First-principles data

Mo(110)-(2×1)-O (θ = 1/2, 3-fold hollow sites), surface Mo atom (bonded to O and 10 Mo, and to Cl of the adsorbate; 1.1 Å below the adsorbate-free surface's top heavy atom; one of 2 alike) beside reacted SiMe3Cl (split into C3H9Si (on O) and Cl (on Mo)), surface coverage 0.89 nm⁻²
functional: r²SCAN ΔSCF on r²SCAN+rVV10 geometries
remark: its lab check passed, but had no case like this; other products may be lower
core-level Mo 3d5/2 binding energy (from the Fermi level, calibrated to one measured line): 228.04 eV
core-level Mo 3d5/2 binding-energy shift (relative to the substrate's own line): 0.14 eV
initial-state part of the Mo 3d5/2 shift (relative to the substrate's own line): 0.30 eV
final-state (screening) part of the Mo 3d5/2 shift (relative to the substrate's own line): -0.16 eV